- HgAlS2 [P2_1/c, #14]: DD-RSH-CAM with spin-orbit coupling calculated smallest vertical gap relative to the band gap E_g, both from DD-RSH-CAM 0.19 eV
- NaCd3SbO6 [R-3c, #167]: r2SCAN meta-GGA cell volume per atom 13.3 Å^3/atom